compound	system	method	shortest interfacial N-Ru bond, adsorbate N to substrate Ru [Å]
NH2 adsorbed on the clean Ru(0001) surface	coverage 0.99 per nm², intact	rev-vdW-DF2	2.11